{"formula": "Ge1 Os1 Sc1", "sg": "P-62m, hexagonal", "xc": "r2SCAN", "B_0 [GPa]": 179}
{"formula": "D019 Co3Pt", "xc": "r2SCAN", "B_0 [GPa]": 229}
{"formula": "Co1 Zn3", "sg": "I4/mmm, tetragonal", "xc": "r2SCAN", "B_0 [GPa]": 131}
{"formula": "Rb4Bi3SbF16", "sg": "P1", "xc": "PBEsol", "B_0 [GPa]": 26}
{"formula": "As1 Cu3 O6 Zn2", "sg": "R-3c, rhombohedral", "xc": "r2SCAN", "B_0 [GPa]": 155}
{"formula": "CsYNi4Hf4Te10", "sg": "Cm", "xc": "r2SCAN", "B_0 [GPa]": 17}
{"formula": "Bi4Te", "sg": "P-3m1", "xc": "PBEsol", "B_0 [GPa]": 40}
{"formula": "Ni6 Ti1 V2", "sg": "Immm, orthorhombic", "xc": "r2SCAN", "B_0 [GPa]": 211}
{"formula": "Ge3N4", "sg": "P31c", "xc": "r2SCAN", "B_0 [GPa]": 186, "measured": "bulk modulus 178 GPa (α)"}
{"formula": "Ti4Rh3", "sg": "R-3", "xc": "r2SCAN", "B_0 [GPa]": 190}
{"formula": "C2 Hf2 Sn1 Ti1", "sg": "P63/mmc, hexagonal", "xc": "r2SCAN", "B_0 [GPa]": 166}
{"formula": "Cu1 Rh1 Si1", "sg": "Pnma, orthorhombic", "xc": "PBEsol", "B_0 [GPa]": 178}
{"formula": "Nb1 Ni2 Zn1", "sg": "P63/mmc, hexagonal", "xc": "r2SCAN", "B_0 [GPa]": 193}
{"formula": "As4 Sn11", "sg": "F-43m, cubic", "xc": "r2SCAN+rVV10", "B_0 [GPa]": 40}
{"formula": "Ru5 Si3", "sg": "P4/mmm, tetragonal", "xc": "r2SCAN", "B_0 [GPa]": 285}
{"formula": "In11HfSn4O24", "sg": "C2", "xc": "r2SCAN+rVV10", "B_0 [GPa]": 147}